We ran r²SCAN ΔSCF on r²SCAN+rVV10 geometries on a C atom (bonded to 3 H and C) of intact adsorbed EtCOOH on (0001) face of ruthenium with 25% of its hcp hollows filled by oxygen in a 2×2 superstructure (coverage 0.99 per nm²) (remark: its lab check passed, but had no case like this; the hole is probably overscreened in this small cell) and found that its C 1s binding energy (referenced to the Fermi level, calibrated to one measured line) is 285.06 eV.

We ran rev-vdW-DF2 on an ordered monolayer of the amine C8H19N (R-NH2 → RNH2*, R = octyl) on pristine (110) facet of W (4.04 molecules per nm², 2 per cell) (remark: this kind of calculation missed its lab check; such tilts were far too large) and found that its avg. tail tilt vs. surface normal is 47.5 degrees.

We ran DD-PBE0 on HSE06 geometries on Cr on the Hf site (Cr(Hf)) in baddeleyite-type HfO2 (charge -2, spin 2, about C1 symmetry, nucleus: Cr with 4 O at 1.98 to 2.13 Å, part of the defect and with the most spin) and found that its spin density integrated over the atom's Voronoi cell is 3.703 electrons.

We ran rev-vdW-DF2 on CH3NH2(ads) → CH2NH2(ads) + H(ads) on Si-terminated NbSi2(10-12) and found that its transition-state C–H bond length for the bond being broken is 1.57 Å, its absolute value of the transition-state imaginary frequency, frozen slab is 1081 cm⁻¹, its q_ads(TS), net Bader charge is -0.52 e and its ZPE difference between transition state and initial state is -0.19 eV.

We ran rev-vdW-DF2 on SiCl on (010)-oriented NiSi with a mixed Ni/Si terminating layer (crystal axes chosen so that b < a < c) and found that its net atoms-in-molecules (AIM) charge of the adsorbate is 0.10 e, its ΔΦ_ads at an area of 1.16 nm² per adsorbate is 0.16 eV and its largest harmonic frequency of the adsorbed species is 520 cm⁻¹.

We ran ωB97M-V//r²SCAN+rVV10 on benzotriazole adsorbed on bare Cu2O(111) (coverage 0.81 per nm², intact) and found that its adsorption energy (negative if bound) is -2.01 eV.

We ran DD-r²SCAN on Pd on Si's site in diamond cubic Si (Fd-3m) (in its lowest form at each charge) and found that its lowest principal elastic dipole moment at charge +1 and E_F = E_v (positive sign: defect expands the lattice) is -4.2 eV, its middle principal elastic dipole moment at charge +1, Fermi level at VBM (sign convention: positive expands the crystal) is -3.2 eV and its highest principal component of the elastic dipole tensor, P_max (charge state +1, Fermi level at the valence band maximum, positive for expansion of the host) is 5.2 eV.

We ran optB88-vdW//PBE0-D3(BJ) on the gas-phase reaction HfF4 → HfF3 + F (remark: not checked against measurements) and found that its reaction enthalpy at 298 K is 672.6 kJ/mol.

When the antipolar Pbca phase of ZrO2 with Y substituted on 6.25% of the cation sites and 1.56% of the O sites vacant for charge compensation (clamped to the polar phase's (111) plane at +1% biaxial strain, in its own lowest orientation, one quasi-random Zr30Y2O63 cell) is calculated with HSE06 on r²SCAN+rVV10 geometries (remark: not checked against measurements), the HOMO offset relative to the polar Pca2_1 film, with levels aligned at the anions is -0.09 eV and the lowest unoccupied level relative to that of the polar Pca21 film, aligned at the anions is 0.05 eV.

When P on the Si site (P(Si)) in alpha-quartz SiO2 (P3_221, trigonal) (net spin 1 μB at charge 0 and 0 μB at charge -1, in a metastable form at charge 0) is calculated with HSE06 + one-dimensional multiphonon theory (remark: one charge is never the lowest (negative U); one vibration describes it poorly; such values missed their lab check badly, and real capture can be far faster), the σ_n (direct multiphonon, 300 K, q = 0) is 4.2e-14 cm², the σ_n (direct multiphonon, 150 K, q = 0) is 6.1e-14 cm², the σ_n (direct multiphonon, 450 K, q = 0) is 3.2e-14 cm², the direct multiphonon rate coefficient for electron capture at room temperature into the defect with initial charge q = 0 is 7e-07 cm³/s and the apparent activation energy for thermally activated electron capture, from σ_n(T) near 300 K, capture at charge 0 is -0.02 eV.

When perovskite SrTiO3 with 1 Sr replaced by La and 1 Ti by Al in a supercell of 4 formula units (lowest arrangement found, (110) film at 0% biaxial strain, space group P1, pseudocubic axes a ≤ b) is calculated with r²SCAN+rVV10 (remark: this method missed its lab check; for one orientation of the dopants; the cell is polar, so this may be a frozen ferroelectric's response; its symmetry isn't settled; r2SCAN+rVV10 missed a lab check of how strain shifts anatase's soft mode; omits the quantum motion that keeps real SrTiO3 non-polar), the soft-mode frequency ω_s in the a direction is 89 cm⁻¹, the soft-mode wavenumber along b is 26 cm⁻¹, the soft phonon frequency for polarization along c is 174 cm⁻¹, the fractional soft-mode contribution to ε_ion along a is 0.16, the soft-mode fraction of the ionic dielectric constant along b is 0.31 and the relative weight of the soft mode in the phonon part of the permittivity (E ∥ c) is 0.47.

When bis(ethylcyclopentadienyl)ruthenium adsorbed on a-Si2N2O (NH2: 1.7 nm⁻², OH: 3.4 nm⁻², NH: 3.4 nm⁻²) (1.18 nm² cell) is calculated with HSE06-D3(BJ)//r²SCAN+rVV10 (remark: not checked against measurements; one patch of a glass that a learned potential made; the slab has a lower form), the molecular adsorption energy (negative if bound) is -1.05 eV.